Simulation summary

formula & symmetry & theory & result \\
\hline
Sn$_{2}$PTe & R$\bar{3}$m & r²SCAN+rVV10 & Bader partial charge averaged over Sn sites 0.77 e; Bader partial charge averaged over P sites -0.94 e; Bader partial charge averaged over Te sites -0.60 e \\
In$_{2}$CrZr$_{2}$S$_{6}$ & C2/m & r²SCAN & Bader partial charge averaged over In sites 0.75 e; Bader partial charge averaged over Cr sites 1.28 e; Bader partial charge averaged over Zr sites 2.15 e; Bader partial charge averaged over S sites -1.18 e \\